Simulation summary

[r2SCAN + T-matrix] bixbyite In2O3 (Ia-3), interstitial Fe, charge +2, 4 unpaired electrons (remark: not checked against measurements; the defect's scattering is probably a little low; a weak resonance can come from the cell's size; leaves out scattering by the defect's spin or reorientation; rough, as an atom is too loosely held to be harmonic): resonant phonon-scattering frequency = 0.80 THz